When Tl4SiO4 (space group P213) is calculated with HSE06 under pressure (with r2SCAN's cells and pressures), the dE_g/d ln V of the lowest direct gap (HSE06) is 0.89 eV. When Cs₂ErInBr₆ (space group C2/c, No. 15) is calculated with HSE06 under pressure (with r2SCAN+rVV10's cells and pressures) (remark: 4f levels left out), the dE_g/d ln V of the lowest direct gap (HSE06) is 2.44 eV. When LuSc₃C₃ (space group R3c, No. 161) is calculated with HSE06 under pressure (with PBEsol's cells and pressures), the dE_g/d ln V of the lowest direct gap (HSE06) is 3.92 eV. When Cs₂K₄CdP₂Te (space group R-3m, No. 166) is calculated with HSE06 under pressure (with r2SCAN's cells and pressures), the dE_g/d ln V of the lowest direct gap (HSE06) is -2.72 eV. When YCuZnAs₂ (space group P3m1, No. 156) is calculated with HSE06 under pressure (with r2SCAN's cells and pressures), the dE_g/d ln V of the lowest direct gap (HSE06) is -1.72 eV.